Computed values

vdW-DF-C09 gives a neutral O vacancy (VO) in Al1 H1 O4 Sr3 (No. 140) (36-atom cell, μi = μi(pure element)) (remark: doubtful: it includes the strain energy of another functional's geometry) a formation energy E_f of 6.5 eV.
HSE06 hybrid DFT gives a neutral interstitial Li atom (Liᵢ) in B4 In1 Sb5 (No. 8) (30-atom cell, μi = μi(pure element)) (remark: doubtful: it includes the strain energy of another functional's geometry) a formation energy E_f of 0.6 eV.
rVV10 predicts that a neutral I-on-Ru antisite (IRu) in I3 Ru1 (No. 162) (iodine-rich, 24 atoms/cell) (remark: doubtful: the reference from which the result counts may be unsound) has a formation energy E_f of -0.6 eV.
optB88-vdW gives a neutral Ag interstitial in Ca2Ag3AlSn4 (P-4m2) (30-atom cell, from the pure elements) (remark: doubtful: it includes the strain energy of another functional's geometry) a formation energy E_f of 1.4 eV.
r2SCAN meta-GGA gives a neutral Pt vacancy (VPt) (site 4 of 5) in Ga1 Pd3 Pt12 (No. 123) (32-atom cell, μi = μi(pure element)) a formation energy E_f of 0.8 eV.
optB88-vdW gives a neutral Br vacancy (site 3 of 4) in TcBr3 (Pmmn) (32-atom cell, Br-rich) a formation energy E_f of 2.6 eV.
HSE06 hybrid DFT predicts that a neutral Au-on-Bi antisite in Pd3AuBi2Sb6 (R-3) (48-atom cell, from the pure elements) (remark: doubtful: it includes the strain energy of another functional's geometry) has a formation energy E_f of 0.8 eV.
r2SCAN meta-GGA predicts that a neutral Mg-on-Zn antisite (MgZn) (site 1 of 2) in Cd4 Mg1 Te7 Zn2 (No. 44) (28-atom cell, μi = μi(pure element)) has a formation energy E_f of -1.0 eV.
TPSS predicts that a neutral Al vacancy (VAl) in Al1 Cu2 Ti3 (No. 123) (24-atom cell, μi = μi(pure element)) (remark: doubtful: it includes the strain energy of another functional's geometry) has a formation energy E_f of 3.5 eV.
r2SCAN meta-GGA predicts that a neutral Bi vacancy (VBi) in Bi1 Li1 Sr1 (No. 62) (24-atom cell, μi = μi(pure element)) has a formation energy E_f of 4.1 eV.
r2SCAN+D3(BJ)+SOC predicts that a neutral Sb-on-Y antisite (next to 3 Sb and 3 Te) in Y8Sb3PTe4 (R-3m) (32-atom cell, from the pure elements) (remark: doubtful: it includes the strain energy of another functional's geometry) has a formation energy E_f of 3.7 eV.
vdW-DF2 predicts that a neutral P vacancy (VP) (site 2 of 3) in As2 In6 N1 P3 (No. 8) (36-atom cell, μi = μi(pure element)) (remark: doubtful: it includes the strain energy of another functional's geometry) has a formation energy E_f of 0.8 eV.